DFT results

Within DFT (LDA), monoclinic PtZrS4 in P2/m is found to have a theoretical smallest direct gap of 0.706 eV. InGaAlN3 in P3m1 was studied in DFT (r2SCAN), where its volume equals 12 Å³/atom.